First-principles data

We ran B2GP-PLYP-D3(BJ)//ωB97X-D3(BJ) on gaseous IrH(PF3)4 (name: hydridotetrakis(trifluorophosphine)iridium) (remark: not checked against measurements) and found that its IE_v is 9.61 eV, its adiabatic ionization potential is 8.36 eV, its adiabatic electron affinity is 0.81 eV and its anion vertical detachment energy is 3.83 eV.
When gaseous Ga(dmae) (name: (2-dimethylaminoethoxo)gallium) is calculated with B2GP-PLYP-D3(BJ)//ωB97X-D3(BJ) (remark: not checked against measurements), the IE_v is 7.85 eV and the adiabatic ionization potential is 7.46 eV.
We ran CCSD(T)//ωB97X-D3(BJ) on gaseous PdCp (name: (cyclopentadienyl)palladium) (remark: not checked against measurements; a structure keeps a stray imaginary mode) and found that its IE_v is 6.98 eV, its adiabatic ionization potential is 6.93 eV, its VEA is 1.02 eV and its adiabatic electron affinity (AEA) for forming the rearranged anion is 1.37 eV.
We ran PBE0-D3(BJ)//ωB97X-D3(BJ) on gaseous CoI3 (name: cobalt triiodide) (remark: not checked against measurements) and found that its IE_v is 8.87 eV, its adiabatic IP (cation undergoes rearrangement) is 8.63 eV and its adiabatic electron affinity is 4.25 eV.
When gaseous Mg(SH) (name: (sulfanyl)magnesium) is calculated with B2GP-PLYP-D3(BJ)//ωB97X-D3(BJ) (remark: not checked against measurements), the IE_v is 7.30 eV, the adiabatic ionization potential is 7.29 eV, the VEA is 1.22 eV, the adiabatic electron affinity is 1.34 eV and the anion vertical detachment energy is 1.40 eV.
When gaseous PtF (name: platinum monofluoride) is calculated with CCSD(T)//ωB97X-D3(BJ) (remark: not checked against measurements; includes a large, rough spin-orbit shift), the IE_v is 9.98 eV and the anion vertical detachment energy is 2.44 eV.
We ran ωB97M-V//ωB97X-D3(BJ) on gaseous InMeBr2 (name: dibromo(methyl)indium) (remark: not checked against measurements) and found that its IE_v is 10.21 eV, its adiabatic ionization potential is 9.54 eV, its VEA is 0.26 eV, its adiabatic electron affinity is 1.66 eV and its anion vertical detachment energy is 2.65 eV.
When gaseous GaBr3(C2H4) (name: tribromo(ethylene)gallium) is calculated with ωB97M-V//ωB97X-D3(BJ) (remark: not checked against measurements), the IE_v is 10.39 eV, the adiabatic ionization potential is 9.61 eV, the adiabatic electron affinity is 2.08 eV and the anion vertical detachment energy is 3.39 eV.
We ran r²SCAN-D4//ωB97X-D3(BJ) on gaseous TiCl2(OH) (name: dichloro(hydroxo)titanium) (remark: not checked against measurements) and found that its IE_v is 8.44 eV, its adiabatic ionization potential is 8.21 eV and its VEA is 0.85 eV.
We ran B2GP-PLYP-D3(BJ)//ωB97X-D3(BJ) on gaseous GeMe2(NH2) (name: amidodimethylgermanium) (remark: not checked against measurements) and found that its IE_v is 6.96 eV, its adiabatic ionization potential is 5.91 eV, its VEA is 0.47 eV, its adiabatic electron affinity is 1.17 eV and its anion vertical detachment energy is 1.92 eV.
We ran r²SCAN-D4//ωB97X-D3(BJ) on gaseous AlCl3(NMe3) (name: trichloro(trimethylamine)aluminium) (remark: not checked against measurements) and found that its IE_v is 9.98 eV, its AIE (cation is a loosely bound fragment complex) is 9.03 eV, its EA_ad (anion is a loosely bound fragment complex) is 0.46 eV and its vertical detachment energy (VDE) of the anion as a loosely bound fragment complex is 3.65 eV.
We ran r²SCAN-D4//ωB97X-D3(BJ) on gaseous GaCpMe (name: (cyclopentadienyl)(methyl)gallium) (remark: not checked against measurements) and found that its IE_v is 6.90 eV, its adiabatic ionization potential is 5.48 eV, its VEA is 0.69 eV, its adiabatic electron affinity (AEA) for forming the rearranged anion is 1.52 eV and its vertical detachment energy of the rearranged anion is 2.20 eV.
When gaseous AlH(NCO) (name: hydrido(isocyanato)aluminium) is calculated with CCSD(T)//ωB97X-D3(BJ) (remark: not checked against measurements), the IE_v is 8.14 eV, the adiabatic ionization potential is 7.28 eV, the VEA is 1.27 eV, the adiabatic electron affinity is 1.70 eV and the anion vertical detachment energy is 2.07 eV.
When gaseous Ni(dmamp)2 (name: bis(1-dimethylamino-2-methyl-2-propoxo)nickel) is calculated with r²SCAN-D4//ωB97X-D3(BJ) (remark: not checked against measurements), the IE_v is 5.91 eV, the adiabatic ionization potential is 5.64 eV, the adiabatic electron affinity is 0.06 eV and the anion vertical detachment energy is 0.66 eV.
When gaseous GaH2(NMe2) (name: (dimethylamido)dihydridogallium) is calculated with CCSD(T)//ωB97X-D3(BJ), the IE_v is 8.42 eV.
We ran B2GP-PLYP-D3(BJ)//ωB97X-D3(BJ) on gaseous GeHEt (name: ethylhydridogermanium) (remark: not checked against measurements) and found that its IE_v is 8.54 eV, its adiabatic ionization potential is 8.12 eV, its VEA is 0.70 eV, its adiabatic electron affinity is 0.78 eV and its anion vertical detachment energy is 0.82 eV.